First-principles data

With PBEsol, we obtain for Ta substituting for W at the (103)[010] symmetric tilt grain boundary in C11b WSi2 (one solute atom per 1.00 nm²) (remark: not checked against measurements) an energy of the solute at its most stable segregation site minus that on a substitutional site in bulk WSi2 of -0.09 eV.